formula & symmetry & theory & volume per atom [Å^3/atom] \\
\hline
MnBi₂Se₄ (manganese bismuth selenide) & R3̄m & rev-vdW-DF2 & 26 \\